r²SCAN+D3(BJ) predicts that CuAu-ordered copper aluminum diselenide (+1.6% uniaxial strain along [110]) has a calculated lowest direct band-gap energy E_dir of 1.535 eV. Measurements on unstrained CuAlSe2 (chalcopyrite, I-42d) find a band gap of 2.71 eV.
rVV10 gives HfVS2Te2 (space group P-3m1) a bulk modulus of 41 GPa.